{"formula": "amorphous In-Ga-Zn-O (In:Ga:Zn = 10:1:1)", "case": "In atom (bonded to 5 O; 3.89 Å from the defect) at interstitial H (charge +1; as a hydroxyl; nearest metals Ga at 2.4 Å, In at 2.6 Å, In at 2.9 Å, In at 3.1 Å and In at 3.3 Å)", "xc": "r2SCAN meta-GGA", "remark": "such values missed their lab check, which had only other elements; a learned potential made the glass; includes a lasting rearrangement of the glass", "quadrupole coupling C_Q of ¹¹⁵In [MHz]": -155, "field-gradient asymmetry η": 0.48}